Calculated properties

When Mg15Hf48ZnN16 (Fmm2) is calculated with DFT-r2SCAN, the cell volume per atom is 18 A^3/atom.